At the r²SCAN level, Na<sub>4</sub>Pu<sub>3</sub>ZrS<sub>8</sub> in R-3m shows a states at the Fermi level of 0.51 per eV per atom.
At the r²SCAN level, MgAu<sub>3</sub>Zn<sub>3</sub> in R-3 shows a mean interband ε2 from 800 to 2500 nm of 42.
According to r²SCAN, NaCl-type ytterbium monosulfide has a mean Bader basin volume (Yb) of 15.5 Å³ and a mean Bader basin volume (S) of 27.4 Å³.
According to r2SCAN+U shifted to the HSE06 gap, Na2CoPdO4 in P2/m has a refractive index at 589 nm (perpendicular to the ab plane) of 2.18, a refractive index at 589 nm (along b) of 2.56 and a refractive index at 589 nm (along a) of 2.93.
At the r²SCAN level, Y<sub>2</sub>Cu<sub>2</sub>Al in Immm shows a reflectance (450 nm) of 47 %, a reflectance (550 nm) of 65 %, a reflectance (633 nm) of 69 % and a reflectance (650 nm) of 69 %.
At the r²SCAN level, MnFeRu<sub>2</sub> in Imm2 shows a volume of 13.2 Å³ per atom.
At the r²SCAN level, TiMn2Rh3 in P4/mmm shows a mean Bader charge (Ti) of 1.53 e, a mean Bader charge (Mn) of 0.78 e and a mean Bader charge (Rh) of -1.03 e.
According to r2SCAN+rVV10, C3H5N3O5Sr in Ima2 has an electron density of states mass of 11 m_e, an effective density of conduction states at 300 K of 8.8e+20 per cm³, a distance to the next conduction band of 0.35 eV, a hole mass of 12 m_e, a hole density of states mass of 15 m_e and an effective density of valence states at 300 K of 1.5e+21 per cm³.
According to r2SCAN+rVV10, HgZrS<sub>2</sub> in P2/m has a formation energy of -1.30 eV per atom.
According to r2SCAN+rVV10 shifted to the HSE06 gap, Rb<sub>3</sub>Ho<sub>2</sub>YS<sub>6</sub> in C2/m has a refractive index at long wavelengths of 2.14, an electronic permittivity of 4.60, a refractive index at 589 nm of 2.24, a birefringence at long wavelengths of 0.081, a birefringence at 589 nm of 0.102 and a Abbe number of 16.
At the r²SCAN level, RhPt<sub>3</sub>B<sub>2</sub> in Pm shows a colour CIELAB (L*) of 76, a colour CIELAB (a*) of -1, a colour CIELAB (b*) of 6 and a colour CIELAB (C*) of 6.
At the r²SCAN level, MgRuRhSi in F-43m shows a wavelength (dip in reflectance) of 730 nm and a reflectance (dip in reflectance) of 36 %.
At the r²SCAN level, PbOsF6 in P-1 shows a volume of 15.8 Å³ per atom.
According to r²SCAN, RbTl(BH<sub>4</sub>)<sub>2</sub> in R-3m has a formation energy of -0.27 eV per atom.
According to r²SCAN, LaGa<sub>4</sub>Al in Cmcm has a mean Bader basin volume (La) of 22.6 Å³, a mean Bader basin volume (Ga) of 21.6 Å³ and a mean Bader basin volume (Al) of 12.4 Å³.
According to r2SCAN shifted to the HSE06 gap, Ca2ZrS4 in Pbam has a calculated onset above band gap of 0.41 eV, an onset of direct absorption at 10 per μm of 3.01 eV, a direct absorption at 589 nm of 0.00 per μm and an efficiency of an ideal solar cell 0.5 μm thick by direct absorption of 10.8 %.
According to r2SCAN+rVV10, SrCd<sub>2</sub>Br<sub>6</sub>·8H<sub>2</sub>O in P2<sub>1</sub>2<sub>1</sub>2 has a mean Bader basin volume (Sr) of 16.8 Å³, a mean Bader basin volume (Cd) of 17.1 Å³, a mean Bader basin volume (O) of 17.1 Å³, a mean Bader basin volume (H) of 2.0 Å³ and a mean Bader basin volume (Br) of 35.2 Å³.
According to r²SCAN, Rh<sub>6</sub>Ir<sub>2</sub>Cu in C2/m has an interband ε2 (3 eV) of 17 and an interband ε2 (5 eV) of 4.5.
At the r²SCAN level, Sr<sub>2</sub>Pt<sub>4</sub>AlGe<sub>3</sub> in P-4m2 shows a formation energy of -0.91 eV per atom.
According to r²SCAN, the 119Sn Mössbauer spectrum of FeSn4 in I4/mmm has an isomer shift against CaSnO3 or SnO2 (Sn) of 2.18 mm/s, a quadrupole splitting (Sn) of -1.02 mm/s, a field gradient Vzz (Sn) of 12.0 ×10²¹ V/m² and a field gradient's asymmetry (Sn) of 0.38.
According to r²SCAN, Fe<sub>2</sub>PtO in C2 has a states at Fermi level with spin-orbit coupling of 0.31 per eV per atom and a cohesive energy with spin-orbit coupling of 4.80 eV/atom.
According to r2SCAN+rVV10, Cs3Mg2Cl7 in I4/mmm has an elastic constant (C11) of 52.6 GPa, an elastic constant (C12) of 17.6 GPa, an elastic constant (C13) of 16.2 GPa, an elastic constant (C33) of 52.3 GPa, an elastic constant (C44) of 4.1 GPa and an elastic constant (C66) of 21.6 GPa.
At the r2SCAN+U+rVV10 level, NaCuCl3 in P-1 shows a field gradient Vzz (Na) of 0.46 ×10²¹ V/m², a field gradient's asymmetry (Na) of 0.44, a quadrupole coupling size (Na) of 1.16 MHz, a highest NQR line (Na) of 0.598 MHz, a field gradient Vzz (Cu) of -12.7 ×10²¹ V/m² and a field gradient's asymmetry (Cu) of 0.01.
According to r²SCAN, Ca2PtInO6 in P21/c has a states at the Fermi level of 0.43 per eV per atom.